First-principles data

At the r²SCAN level, an O atom (bonded to 1 In, 1 Ga and 1 Zn; 3.05 Å from the defect) at an O vacancy holding one H (charge -1; as H on metal; the missing O was bonded to 2 Ga and 1 Zn; nearest metals Zn at 1.4 Å, Ga at 1.4 Å, Ga at 2.0 Å, Zn at 3.4 Å and Zn at 3.7 Å) in amorphous phase of InGaZnO$_4$ (3 K/ps quench) (remark: such values missed their lab check; a learned potential made the glass; it may ionize in a larger cell; metals trap two of the electrons, and in HSE06 such forms are almost never as stable as charge +1) shows a quadrupole coupling C_Q of ¹⁷O of 3.38 MHz and a field-gradient asymmetry η of 0.62.